Q: What does G0W0@ωB97X-D3(BJ)//ωB97X-D3(BJ) give for gaseous Zn(NCO)2 (name: bis(isocyanato)zinc) (remark: not checked against measurements)?
A: The binding energy of the occupied level numbered 2 from the HOMO, degenerate sets counted once is 11.6 eV, the binding energy of the occupied level numbered 3 from the HOMO, degenerate sets counted once is 15.8 eV, the binding energy of the occupied level numbered 4 from the HOMO, degenerate sets counted once is 15.8 eV, the binding energy of the occupied level numbered 5 from the HOMO, degenerate sets counted once is 15.9 eV, the binding energy of the occupied level numbered 6 from the HOMO, degenerate sets counted once is 15.9 eV and the binding energy of the occupied level numbered 7 from the HOMO, degenerate sets counted once is 16.5 eV.

Task: estimate the G0W0@ωB97X-D3(BJ)//ωB97X-D3(BJ) result for gaseous Sn(CH2tBu)Cl3 (name: trichloro(neopentyl)tin) (remark: not checked against measurements).
Answer: binding energy of the occupied level numbered 2 from the HOMO, degenerate sets counted once 11.7 eV, binding energy of the occupied level numbered 3 from the HOMO, degenerate sets counted once 12.1 eV, binding energy of the occupied level numbered 4 from the HOMO, degenerate sets counted once 12.3 eV, binding energy of the occupied level numbered 5 from the HOMO, degenerate sets counted once 12.7 eV, binding energy of the occupied level numbered 6 from the HOMO, degenerate sets counted once 12.8 eV and binding energy of the occupied level numbered 7 from the HOMO, degenerate sets counted once 13.4 eV

Q: What does G0W0@ωB97X-D3(BJ)//ωB97X-D3(BJ) give for gaseous TeF6 (name: tellurium hexafluoride) (remark: not checked against measurements)?
A: The binding energy of the occupied level numbered 2 from the HOMO, degenerate sets counted once is 17.1 eV, the binding energy of the occupied level numbered 3 from the HOMO, degenerate sets counted once is 18.2 eV, the binding energy of the occupied level numbered 4 from the HOMO, degenerate sets counted once is 20.2 eV, the binding energy of the occupied level numbered 5 from the HOMO, degenerate sets counted once is 24.4 eV, the binding energy of the occupied level numbered 6 from the HOMO, degenerate sets counted once is 37.9 eV and the binding energy of the occupied level numbered 7 from the HOMO, degenerate sets counted once is 38.7 eV.

Task: estimate the G0W0@ωB97X-D3(BJ)//ωB97X-D3(BJ) result for gaseous SbCl3(OH2) (name: aquatrichloroantimony) (remark: not checked against measurements).
Answer: binding energy of the occupied level numbered 2 from the HOMO, degenerate sets counted once 11.4 eV, binding energy of the occupied level numbered 3 from the HOMO, degenerate sets counted once 11.7 eV, binding energy of the occupied level numbered 4 from the HOMO, degenerate sets counted once 12.2 eV, binding energy of the occupied level numbered 5 from the HOMO, degenerate sets counted once 12.3 eV, binding energy of the occupied level numbered 6 from the HOMO, degenerate sets counted once 12.7 eV and binding energy of the occupied level numbered 7 from the HOMO, degenerate sets counted once 13.3 eV

Task: estimate the G0W0@ωB97X-D3(BJ)//ωB97X-D3(BJ) result for gaseous SnMe3Et (name: ethyltrimethyltin) (remark: not checked against measurements).
Answer: binding energy of the occupied level numbered 2 from the HOMO, degenerate sets counted once 10.0 eV, binding energy of the occupied level numbered 3 from the HOMO, degenerate sets counted once 12.5 eV, binding energy of the occupied level numbered 4 from the HOMO, degenerate sets counted once 12.9 eV, binding energy of the occupied level numbered 5 from the HOMO, degenerate sets counted once 13.7 eV, binding energy of the occupied level numbered 6 from the HOMO, degenerate sets counted once 14.0 eV and binding energy of the occupied level numbered 7 from the HOMO, degenerate sets counted once 14.3 eV

Q: What does G0W0@ωB97X-D3(BJ)//ωB97X-D3(BJ) give for gaseous ZnCl2(NMe3) (name: dichloro(trimethylamine)zinc) (remark: not checked against measurements)?
A: The binding energy of the occupied level numbered 2 from the HOMO, degenerate sets counted once is 10.7 eV, the binding energy of the occupied level numbered 3 from the HOMO, degenerate sets counted once is 11.1 eV, the binding energy of the occupied level numbered 4 from the HOMO, degenerate sets counted once is 11.4 eV, the binding energy of the occupied level numbered 5 from the HOMO, degenerate sets counted once is 11.7 eV, the binding energy of the occupied level numbered 6 from the HOMO, degenerate sets counted once is 13.0 eV and the binding energy of the occupied level numbered 7 from the HOMO, degenerate sets counted once is 14.2 eV.

Q: What does G0W0@ωB97X-D3(BJ)//ωB97X-D3(BJ) give for gaseous TeH(NHMe) (name: hydrido(methylamido)tellurium) (remark: not checked against measurements)?
A: The binding energy of the occupied level numbered 2 from the HOMO, degenerate sets counted once is 9.6 eV, the binding energy of the occupied level numbered 3 from the HOMO, degenerate sets counted once is 11.3 eV, the binding energy of the occupied level numbered 4 from the HOMO, degenerate sets counted once is 13.2 eV, the binding energy of the occupied level numbered 5 from the HOMO, degenerate sets counted once is 14.5 eV, the binding energy of the occupied level numbered 6 from the HOMO, degenerate sets counted once is 15.1 eV and the binding energy of the occupied level numbered 7 from the HOMO, degenerate sets counted once is 16.3 eV.

Task: estimate the G0W0@ωB97X-D3(BJ)//ωB97X-D3(BJ) result for gaseous TeI2 (name: tellurium diiodide) (remark: not checked against measurements).
Answer: binding energy of the occupied level numbered 2 from the HOMO, degenerate sets counted once 9.8 eV, binding energy of the occupied level numbered 3 from the HOMO, degenerate sets counted once 10.1 eV, binding energy of the occupied level numbered 4 from the HOMO, degenerate sets counted once 11.2 eV, binding energy of the occupied level numbered 5 from the HOMO, degenerate sets counted once 11.8 eV, binding energy of the occupied level numbered 6 from the HOMO, degenerate sets counted once 12.4 eV and binding energy of the occupied level numbered 7 from the HOMO, degenerate sets counted once 18.6 eV

Q: What does G0W0@ωB97X-D3(BJ)//ωB97X-D3(BJ) give for gaseous InH2F (name: fluorodihydridoindium) (remark: not checked against measurements)?
A: The binding energy of the occupied level numbered 2 from the HOMO, degenerate sets counted once is 12.7 eV, the binding energy of the occupied level numbered 3 from the HOMO, degenerate sets counted once is 13.1 eV, the binding energy of the occupied level numbered 4 from the HOMO, degenerate sets counted once is 13.3 eV, the binding energy of the occupied level numbered 5 from the HOMO, degenerate sets counted once is 15.4 eV, the binding energy of the occupied level numbered 6 from the HOMO, degenerate sets counted once is 25.5 eV and the binding energy of the occupied level numbered 7 from the HOMO, degenerate sets counted once is 34.1 eV.

Q: What does G0W0@ωB97X-D3(BJ)//ωB97X-D3(BJ) give for gaseous ZnMe(CH2tBu) (name: methyl(neopentyl)zinc) (remark: not checked against measurements)?
A: The binding energy of the occupied level numbered 2 from the HOMO, degenerate sets counted once is 11.0 eV, the binding energy of the occupied level numbered 3 from the HOMO, degenerate sets counted once is 11.3 eV, the binding energy of the occupied level numbered 4 from the HOMO, degenerate sets counted once is 11.9 eV, the binding energy of the occupied level numbered 5 from the HOMO, degenerate sets counted once is 12.7 eV, the binding energy of the occupied level numbered 6 from the HOMO, degenerate sets counted once is 13.0 eV and the binding energy of the occupied level numbered 7 from the HOMO, degenerate sets counted once is 13.4 eV.

Q: What does G0W0@ωB97X-D3(BJ)//ωB97X-D3(BJ) give for gaseous Ga(OH) (name: hydroxogallium) (remark: not checked against measurements)?
A: The binding energy of the occupied level numbered 2 from the HOMO, degenerate sets counted once is 11.3 eV, the binding energy of the occupied level numbered 3 from the HOMO, degenerate sets counted once is 12.4 eV, the binding energy of the occupied level numbered 4 from the HOMO, degenerate sets counted once is 16.6 eV, the binding energy of the occupied level numbered 5 from the HOMO, degenerate sets counted once is 26.2 eV and the binding energy of the occupied level numbered 6 from the HOMO, degenerate sets counted once is 29.9 eV.

Q: What does G0W0@ωB97X-D3(BJ)//ωB97X-D3(BJ) give for gaseous GaMe3(OH2) (name: aquatrimethylgallium) (remark: not checked against measurements)?
A: The binding energy of the occupied level numbered 2 from the HOMO, degenerate sets counted once is 12.4 eV, the binding energy of the occupied level numbered 3 from the HOMO, degenerate sets counted once is 13.2 eV, the binding energy of the occupied level numbered 4 from the HOMO, degenerate sets counted once is 13.6 eV, the binding energy of the occupied level numbered 5 from the HOMO, degenerate sets counted once is 14.7 eV, the binding energy of the occupied level numbered 6 from the HOMO, degenerate sets counted once is 16.4 eV and the binding energy of the occupied level numbered 7 from the HOMO, degenerate sets counted once is 20.1 eV.